Calculated properties

Mg₃Al₂Se₆ (space group R3), temperature: 600 K | r2SCAN+rVV10 | cubic forces at classical thermal displacements percent of harmonic 28 | four phonon percent of heat carrying phonons scattering 16 | tunnelling percent of conductivity 8
melilite-type Er₂Be₂GeO₇, temperature: 300 K | r²SCAN | cubic forces at classical thermal displacements percent of harmonic 15 | four phonon percent of heat carrying phonons scattering 8 | tunnelling percent of conductivity 11
Sc2O2(SeO3) (space group P21/c), at 600 K | r²SCAN | cubic forces at classical thermal displacements percent of harmonic 22 | four phonon percent of heat carrying phonons scattering 24 | tunnelling percent of conductivity 35
Ti₃TaN₄ (space group Pm3̄m), temperature: 600 K | r²SCAN | cubic forces at classical thermal displacements percent of harmonic 19 | four phonon percent of heat carrying phonons scattering 33 | tunnelling percent of conductivity 4
Ca₅Ga₂N₄ (space group Cmce), temperature: 300 K | r²SCAN | cubic forces at classical thermal displacements percent of harmonic 20 | four phonon percent of heat carrying phonons scattering 6 | tunnelling percent of conductivity 6
K₃HoSi₂O₇ (space group P6₃/mcm), temperature: 300 K | r²SCAN | cubic forces at classical thermal displacements percent of harmonic 15 | four phonon percent of heat carrying phonons scattering 16 | tunnelling percent of conductivity 41
Cr₂UO₆ (space group P3̄1m), temperature: 300 K | r2SCAN+U | cubic forces at classical thermal displacements percent of harmonic 14 | four phonon percent of heat carrying phonons scattering 2 | tunnelling percent of conductivity 1
ordered Cu₂Cd₀.₅Zn₀.₅SnS₄ (space group P4̄2m), temperature: 300 K | r²SCAN | cubic forces at classical thermal displacements percent of harmonic 22 | four phonon percent of heat carrying phonons scattering 20 | tunnelling percent of conductivity 3
Li2CaSiO4 (space group I-42m), at 300 K | r²SCAN | cubic forces at classical thermal displacements percent of harmonic 15 | four phonon percent of heat carrying phonons scattering 12 | tunnelling percent of conductivity 5
SnGeVO6 (space group P42nm), at 600 K | r2SCAN+U | cubic forces at classical thermal displacements percent of harmonic 17 | four phonon percent of heat carrying phonons scattering 6 | tunnelling percent of conductivity 12
Nd₃FeO₆ (space group Cmc2₁), temperature: 600 K | r2SCAN+U | cubic forces at classical thermal displacements percent of harmonic 24 | four phonon percent of heat carrying phonons scattering 10 | tunnelling percent of conductivity 22
Ca2HfS4 (space group Cmmm), at 600 K | r²SCAN | cubic forces at classical thermal displacements percent of harmonic 27 | four phonon percent of heat carrying phonons scattering 10 | tunnelling percent of conductivity 9
AuCrS2 (space group R-3m), at 300 K | r²SCAN | cubic forces at classical thermal displacements percent of harmonic 17 | four phonon percent of heat carrying phonons scattering 20 | tunnelling percent of conductivity 0.00
CrB-type ScSi (space group Cmcm), temperature: 300 K | r²SCAN | cubic forces at classical thermal displacements percent of harmonic 15 | four phonon percent of heat carrying phonons scattering 5 | tunnelling percent of conductivity 0.00
MoSeCl3 (space group C2/c), at 300 K | r2SCAN+U+rVV10 | cubic forces at classical thermal displacements percent of harmonic 18 | four phonon percent of heat carrying phonons scattering 13 | tunnelling percent of conductivity 10
Sr₆AlIr₂O₁₂ (space group C2/m), temperature: 600 K | r²SCAN | cubic forces at classical thermal displacements percent of harmonic 22 | four phonon percent of heat carrying phonons scattering 16